DFT results

When half-Heusler TiRhSb (at 300 K) is calculated with r2SCAN, the phonon frequency below which 50% of the heat is carried for a grain size of 100 nm is 90 cm⁻¹ and the phonon frequency below which 90% of the heat is carried for a grain size of 100 nm is 185 cm⁻¹.